Computed values

Calculations on Ag2Bi2SeSF4 in Amm2 with WC (remark: doubtful: it includes the strain energy of another functional's geometry) yield a ΔE_mix vs. Cmcm AgBiSF2 and Cmcm AgBiSeF2 of 0.821 meV/atom.